- orthorhombic HfZrPdPtSi₂(0 1 0) (Pmc2₁, no. 26), 7.5 Å thick: PBEsol work function 3.83 eV
- VSi₂, (0001)-oriented slab, thickness t ≈ 11 Å: r2SCAN (remark: doubtful) work function 4.14 eV
- tetragonal InBi(1 0 0) (P4/nmm, no. 129), 14.7 Å thick: WC work function 4.13 eV
- 1T-TiSe₂ (P3̄m1, no. 164), isolated sheet, 3L: rev-vdW-DF2 (remark: doubtful) work function 5.54 eV
- TiMoN (I-4m2), (100) surface, 8.5 Å film: LDA work function 4.07 eV
- tetragonal AgFeAs(0 0 1) (P4/nmm, no. 129), 12.0 Å thick: r2SCAN (remark: doubtful) work function 3.50 eV
- orthorhombic PtNiSi₂(0 1 0) (Pmc2₁, no. 26), 5.9 Å thick: LDA work function 4.92 eV
- tetragonal MgCu(1 1 0) (P4mm, no. 99), 6.6 Å thick: r2SCAN work function 3.94 eV